orthorhombic CrKCl3 in Pnma, orthorhombic was studied in r²SCAN+rVV10, where its maximum local magnetic moment equals 3.52 μB, its spontaneous magnetization equals 0.40 T, its absolute spin polarisation at the Fermi level equals 100 % and its energy gain of the FM state over the most stable alternative spin configuration equals 38 meV per magnetic atom.
tetragonal U4BiPbN4 in P4/mmm, tetragonal was studied in r²SCAN+rVV10, where its maximum local magnetic moment equals 1.41 μB, its spontaneous magnetization equals 0.37 T, its absolute spin polarisation at the Fermi level equals 84 % and its energy gain of the FM state over the most stable alternative spin configuration equals 24 meV per magnetic atom.
cubic TiPaBa2O6 in Fm-3m, cubic was studied in r2SCAN, where its maximum local magnetic moment equals 0.59 μB and its spontaneous magnetization equals 0.00 T.
orthorhombic NiZnLa2O5 in Ima2, orthorhombic was studied in r²SCAN+U, where its maximum local magnetic moment equals 1.62 μB, its spontaneous magnetization equals 0.00 T and its energy gain of the FM state over the most stable alternative spin configuration equals -111.4 meV per magnetic atom.
orthorhombic GaMnLiAs2 in Pmmn, orthorhombic was studied in r²SCAN+rVV10, where its maximum local magnetic moment equals 3.86 μB, its spontaneous magnetization equals 0.00 T and its energy gain of the FM state over the most stable alternative spin configuration equals -377 meV per magnetic atom.
cubic CrSbSe in P213, cubic was studied in PBE, where its maximum local magnetic moment equals 2.85 μB, its spontaneous magnetization equals 0.54 T and its energy gain of the FM state over the most stable alternative spin configuration equals 51 meV per magnetic atom.
Within r²SCAN+U, tetragonal Cr3O4 in I41/amd, tetragonal is found to have a maximum local magnetic moment of 3.02 μB, a spontaneous magnetization of 0.00 T and an energy gain of the FM state over the most stable alternative spin configuration of -25 meV per magnetic atom.
Within r2SCAN, hexagonal Ta3UC2N2 in P-6m2, hexagonal is found to have a maximum local magnetic moment of 1.77 μB, a spontaneous magnetization of 0.00 T, an absolute spin polarisation at the Fermi level of 0.0 % and an energy gain of the FM state over the most stable alternative spin configuration of -43.3 meV per magnetic atom.